[r2SCAN+rVV10] Si(100)-(2×1) with the dangling bond of each dimer atom saturated by H, band of the Si-H stretch of SiH bonded to three Si (2 modes per cell) at the reacting site after the step Si-H* + RuCp2 → Si-Ru(C5H5)* + CpH, cell area 1.2 nm² (remark: the product may have lower forms): harmonic wavenumber of the band's lowest mode = 2132 cm-1, harmonic wavenumber of the band's highest mode = 2139 cm-1
[r2SCAN+rVV10] α-cristobalite SiO2(101) with 4.9 single silanols per nm², band of the bend of OH bonded to Si (mixed with the Si-O stretch of OH bonded to Si; the lower in wavenumber of 2 such; 3 modes per cell) at the reacting site before the step O-H* + SiH3(NiPr2) → O-SiH3* + HNiPr2, 1.6 nm² cell (remark: such values missed their lab check in r2SCAN+rVV10): harmonic wavenumber of the band's lowest mode = 901 cm-1, harmonic wavenumber of the band's highest mode = 915 cm-1, harmonic wavenumber (as seen by a field normal to the surface) = 915 cm-1, harmonic wavenumber (as seen by a field parallel to the surface) = 909 cm-1
[r2SCAN+rVV10] adsorbate-free β-Si₃N₄(0001) surface, band of the C-H stretch of CH2 bonded to C and N (the 2nd highest in wavenumber of 3 such; 3 modes per cell) at the reacting site after the step Hf(NEtMe)4 → Hf(NEtMe)3* + NEtMe*, cell area 1.5 nm² (remark: such values missed their lab check in r2SCAN+rVV10; the product may have lower forms): harmonic wavenumber of the band's lowest mode = 2994 cm-1, harmonic wavenumber of the band's highest mode = 3049 cm-1, harmonic wavenumber (as seen by a field normal to the surface) = 3009 cm-1, harmonic wavenumber (as seen by a field parallel to the surface) = 3019 cm-1